When KBa3Ta4O12 (Im-3m) is calculated with r2SCAN, the minimum principal-axis plasma energy ħω_p,min is 4.34 eV, the plasma frequency anisotropy ωp,mid/ωp,max along the principal axes is 1, the solar absorptivity of a planar surface is 40 %, the daylight transmittance at a film thickness of 10 nm is 96 %, the −ε′/ε″ (633 nm) is 2.70 and the R at 633 nm is 70 %. When F₅Hg₂Te (P4₁2₁2) is calculated with r2SCAN, the minimum principal-axis plasma energy ħω_p,min is 0.02 eV, the plasma frequency anisotropy ωp,mid/ωp,max along the principal axes is 1, the solar absorptivity of a planar surface is 54 %, the daylight transmittance at a film thickness of 10 nm is 98 %, the −ε′/ε″ (633 nm) is 0.00 and the R at 633 nm is 56 %.